Simulation summary

When the point defect Mn_i in theta-aluminum(III) oxide (minimum-energy geometry along the jump path) is calculated with DFT-PBEsol (remark: the supercell may bias an open shell's anisotropy; not checked against measurements), the minimum eigenvalue of the elastic dipole tensor P(q = +2), electron chemical potential at the VBM (positive for a defect that expands the host) is 5.5 eV, the middle principal elastic dipole moment at charge +2, Fermi level at VBM (sign convention: positive expands the crystal) is 19.6 eV and the maximum eigenvalue of the elastic dipole tensor Pij for q = +2 and EF = E_VBM (positive = expansive) is 30.5 eV.
We ran DFT-r2SCAN on the C_Si-V_Si complex in 4H-carborundum (P63mc) (ground-state configuration in each charge state) (remark: the spin is unsure; not checked against measurements) and found that its minimum principal component of the elastic dipole tensor for q = 0 (positive = expansive) is -14.8 eV, its median of the three elastic dipole tensor eigenvalues for the defect with charge 0 (positive when the crystal tends to expand) is -8.1 eV and its largest principal value of the elastic dipole tensor in charge state 0 (positive for lattice expansion) is -5.4 eV.
When the Be_Al-V_Al complex in wurtzite aluminium nitride (ground-state configuration in each charge state) is calculated with DFT-r2SCAN (remark: the spin is unsure; not checked against measurements), the minimum principal component of the elastic dipole tensor for q = 0 (positive = expansive) is 0.8 eV, the median of the three elastic dipole tensor eigenvalues for the defect with charge 0 (positive when the crystal tends to expand) is 0.9 eV and the largest principal value of the elastic dipole tensor in charge state 0 (positive for lattice expansion) is 3.8 eV.
When the La_Hf-N_O complex in zircon-type hafnium(IV) silicate (ground-state configuration in each charge state) is calculated with DFT-r2SCAN (remark: the supercell may bias an open shell's anisotropy; not checked against measurements), the minimum principal component of the elastic dipole tensor for q = 0 (positive = expansive) is 27.4 eV, the median of the three elastic dipole tensor eigenvalues for the defect with charge 0 (positive when the crystal tends to expand) is 28.1 eV and the largest principal value of the elastic dipole tensor in charge state 0 (positive for lattice expansion) is 32.5 eV.